Computed values

crystal, system, functional, remark, log10 of the rate constant of the reaction from the adsorbed state in s⁻¹ (250 °C)
"SiO₂ (amorphous, dried, strained exposed Si, 1.4 free OH/nm²)", "reaction [C6H5N]H* + HfCl4 → [C6H5N]HfCl3* + HCl at a full inhibitor layer of aniline (bound by aniline → C6H6N* + H*; 1.4 per nm²), less one molecule per cell,, at a gas pressure of 10 Pa, in a 1.45 nm² simulation cell", transition-state theory on optB88-vdW//r2SCAN+rVV10, not checked against measurements; an unconfirmed saddle; one patch of a glass that a learned potential made; the slab has a lower form; with estimated vibrations, -3.7
amorphous Si₃N₄ surface with 4.3 NH₂ nm⁻² and 4.3 NH nm⁻², "reaction N-H* + Ru(PhEt)(Et-chd) → N-Ru(Et-chd)(PhEt·H)* (Ru(PhEt)(Et-chd) = (1-ethyl-1,4-cyclohexadiene)(ethylbenzene)ruthenium) at a full inhibitor layer of butanal (bound by butanal → C4H8O*; 0.9 per nm²), at a gas pressure of 10 Pa, in a 1.16 nm² simulation cell", transition-state theory on optB88-vdW//r2SCAN+rVV10, not checked against measurements; an unconfirmed saddle; its edge-sharing tetrahedra may be unusually reactive; one patch of a glass that a learned potential made; the slab has a lower form; with estimated vibrations, -5.7